Calculated properties

Crystal & Symmetry & System & Method & Remark & Net spin moment of the cell [μB] & Largest spin moment on one atom [μB] \\
\hline
CaGa$_4$O$_7$ & C2/c & $\mathrm{W_{Ga}}$ defect (site 2 of 2), 1 in 8 & r²SCAN & - & 1 & 0.442 \\
Sn$_2$O$_3$ & - & $\mathrm{P_{Sn}}$ defect (6-fold site) in a sheet, 1 in 12 & WC & doubtful & 0.333 & 0.020 \\
SiN2 & Pa-3 & Nb substituting for Si, 1 in 16 & r2SCAN+D3(BJ)-ATM & - & 1 & 0.529 \\
rhombohedral LaGaO$_3$ & R$\bar{3}$c & $\mathrm{Cd_{Ga}}$ defect, 1 in 6 & r2SCAN+D3(BJ)-ATM & - & 1 & 0.132 \\